Calculated properties

## Sr2N3H (Cc)
HSE06 hybrid DFT results
formation energy from the elements: -0.55 eV per atom

## Co5AlSi2 (Pbam)
r2SCAN meta-GGA results
formation energy from the elements: -0.30 eV per atom

## AlC (R-3m)
r2SCAN+rVV10 results
formation energy from the elements: -0.13 eV per atom

## Al2Te2S (Cc)
r2SCAN+rVV10 results
formation energy from the elements: -0.75 eV per atom

## NaSbTe2 (R-3m)
r2SCAN+rVV10 results
formation energy from the elements: -0.53 eV per atom

## Sc2SiTe5 (P1)
r2SCAN+rVV10 results
formation energy from the elements: -0.92 eV per atom

## NaFeO3 (R-3c)
r2SCAN meta-GGA results
formation energy from the elements: -1.34 eV per atom

## Mn2Sn2O5 (Pc)
r2SCAN+U+rVV10 results
formation energy from the elements: -1.86 eV per atom

## BeMn2F6 (C2/c)
r2SCAN+U results
formation energy from the elements: -3.12 eV per atom

## Cr4InGaC2 (P-6m2)
r2SCAN meta-GGA results
formation energy from the elements: -0.05 eV per atom

## Pt4Ga7 (P-43m)
r2SCAN meta-GGA results
formation energy from the elements: -0.53 eV per atom

## Li2Ti2VN5 (Cc)
r2SCAN meta-GGA results
formation energy from the elements: -1.34 eV per atom

## Si3S7 (P-1)
r2SCAN+rVV10 results
formation energy from the elements: -0.66 eV per atom

## MnPdGe2 (Pmc21)
r2SCAN meta-GGA results
formation energy from the elements: -0.26 eV per atom

## CuPI5 (P3)
r2SCAN+rVV10 results
formation energy from the elements: -0.05 eV per atom

## CuTiO2(TeO3) (P21/c)
r2SCAN+rVV10 results
formation energy from the elements: -1.85 eV per atom

## SrCoO2F (P21/c)
r2SCAN+U results
formation energy from the elements: -2.51 eV per atom

## W5AuBi (Pm)
r2SCAN meta-GGA results
formation energy from the elements: 0.05 eV per atom

## Ru2Cu4Si (Cm)
r2SCAN meta-GGA results
formation energy from the elements: -0.13 eV per atom

## AgTiVO5 (Cc)
r2SCAN meta-GGA results
formation energy from the elements: -2.39 eV per atom

## V4CP2 (Pbam)
r2SCAN meta-GGA results
formation energy from the elements: -0.82 eV per atom

## strontium thioaluminate (I-4)
r2SCAN meta-GGA results
formation energy from the elements: -1.64 eV per atom

## Pd2SnRuTe6 (P21/c), no spin
r2SCAN+rVV10 results
formation energy from the elements: -0.33 eV per atom

## SrYGaTe4 (P-1)
r2SCAN meta-GGA results
formation energy from the elements: -1.27 eV per atom

## beryllium silicate (Pmn21)
r2SCAN meta-GGA results
formation energy from the elements: -2.93 eV per atom
experimental value: Be2SiO4 (R-3): formation enthalpy = -2117 kJ/mol (298 K)

## Sr2SnWO6 (P-62c)
r2SCAN meta-GGA results
formation energy from the elements: -2.48 eV per atom

## ScW2N5 (Cmcm)
r2SCAN meta-GGA results
formation energy from the elements: -0.84 eV per atom

## TiMo4Ga2 (Pm)
r2SCAN meta-GGA results
formation energy from the elements: -0.28 eV per atom

## ordered ZnSb0.5As1.5 (P21/c), spin-restricted
r2SCAN+rVV10 results
formation energy from the elements: -0.17 eV per atom

## Nb2SiO5 (C2/c)
r2SCAN meta-GGA results
formation energy from the elements: -2.69 eV per atom

## CaAgAl (P-6m2)
r2SCAN meta-GGA results
formation energy from the elements: -0.29 eV per atom

## PaMn2GaSn (I4mm)
r2SCAN meta-GGA results
formation energy from the elements: -0.20 eV per atom